formula & space group & method & result \\
\hline
tetragonal FrCuCoS$_{2}$ & I$\bar{4}$m2 & r²SCAN & V$_{zz}$ at the Co nucleus 2.97 ×10²¹ V/m²; Co-site field-gradient asymmetry parameter 0.01; size of the Co NMR quadrupolar coupling C$_{Q}$ 30.1 MHz; highest Co NQR frequency 6.46 MHz; V$_{zz}$ at the S nucleus -2.21 ×10²¹ V/m²; S-site field-gradient asymmetry parameter 0.91 \\
tetragonal LaIr$_{3}$P & I4mm & r²SCAN & La 5d orbital occupancy per atom 2.2; E$_{F}$-referenced center of mass of the occupied La 5d partial DOS -2.98 eV; La 4f orbital occupancy per atom 0.3; E$_{F}$-referenced center of mass of the occupied La 4f partial DOS -1.71 eV; Ir 5d orbital occupancy per atom 7.9; E$_{F}$-referenced center of mass of the occupied Ir 5d partial DOS -2.78 eV \\
monoclinic Ba$_{4}$Se$_{2}$IBr & P2/m & r²SCAN+rVV10 & R(450 nm) 5 %; R(550 nm) 2 %; R(633 nm) 8 %; R(650 nm) 14 % \\
monoclinic Na$_{2}$Rh$_{3}$O$_{6}$ & C2/m & r²SCAN & magnetic moment 0.1 μB per atom \\
rhombohedral Cs$_{4}$PbCl$_{6}$ & R$\bar{3}$c & r²SCAN + spin-orbit coupling & spin-splitting energy ΔE (VB) 0.00 meV; linear-in-k valence-band spin-splitting parameter 0.00 eV Å; conduction-band spin splitting 0.00 meV; conduction-band spin-splitting coefficient α 0.00 eV Å \\
Sc2MgRh2 & P4/mbm & r²SCAN & unscreened free-electron (Drude) plasma energy 3.85 eV; lowest of the three principal unscreened plasma energies 3.70 eV; energy of the lowest plasmon mode 11.64 eV; Q$_{LSP}$ (−ε′/ε″) at 633 nm 0.00; absorptance averaged over the solar spectrum in the opaque limit 40 %; visible light transmittance of a 10 nm film 28 % \\
PaVO5 & C2/c & r²SCAN & Pa 6d orbital occupancy per atom 1.5; Pa 6d-band center vs. VBM (occupied states) -2.94 eV; Pa 5f orbital occupancy per atom 1.5; Pa 5f-band center vs. VBM (occupied states) -1.79 eV; V 3d orbital occupancy per atom 2.9; V 3d-band center vs. VBM (occupied states) -3.20 eV \\
tetragonal Pd$_{2}$OF$_{2}$ & I4$_{1}$/amd & r²SCAN & bulk-to-shear modulus ratio 4.89; longitudinal sound velocity v$_{L}$ 3.77 km/s; transverse wave speed c$_{T}$ 1.51 km/s; average elastic wave velocity v$_{m}$ 1.71 km/s; Debye characteristic temperature 192 K; minimum lattice thermal conductivity κ$_{min}$ 0.54 W m⁻¹ K⁻¹ \\
CrFeP & P-62m & r²SCAN & nearest-neighbour bond length d(Fe–P) 2.22 Å; nearest-neighbour bond length d(Cr–P) 2.40 Å \\
tetragonal CoIr$_{3}$ & P4/mmm & r²SCAN & enthalpy of formation 0.0 eV atom⁻¹ \\
RhIrGa4 & I41/amd & r²SCAN & nearest-neighbour bond length d(Rh–Ga) 2.53 Å; nearest-neighbour bond length d(Ir–Ga) 2.54 Å \\
orthorhombic Er$_{5}$Ni$_{2}$In$_{4}$ & Pbam & r²SCAN & stiffness coefficient c$_{44}$ 48.2 GPa; stiffness coefficient c$_{55}$ 57.3 GPa; stiffness coefficient c$_{66}$ 45.7 GPa \\
monoclinic Sr$_{2}$Ni(BO$_{3}$)$_{2}$ & C2/m & r²SCAN+U & stiffness coefficient c$_{44}$ 22.7 GPa; stiffness coefficient c$_{55}$ 38.7 GPa; stiffness coefficient c$_{66}$ 81.7 GPa; stiffness coefficient c$_{15}$ 14.4 GPa; stiffness coefficient c$_{25}$ -4.0 GPa; stiffness coefficient c$_{35}$ 1.9 GPa \\
tetragonal Mn$_{2}$Co$_{2}$Pd$_{2}$GaAl & P$\bar{4}$m2 & r²SCAN & g(E$_{F}$) 0.26 per eV per atom \\
orthorhombic Pd$_{3}$Ag$_{2}$Zn & Cmmm & r²SCAN & avg. Bader charge (Pd) -0.23 e; avg. Bader charge (Ag) 0.09 e; avg. Bader charge (Zn) 0.52 e \\
tetragonal CaLaPd$_{5}$Ge$_{2}$ & P4/mmm & r²SCAN & Ge 4s orbital occupancy per atom 1.4; E$_{F}$-referenced center of mass of the occupied Ge 4s partial DOS -9.33 eV; Ge 4p orbital occupancy per atom 3.1; E$_{F}$-referenced center of mass of the occupied Ge 4p partial DOS -3.44 eV \\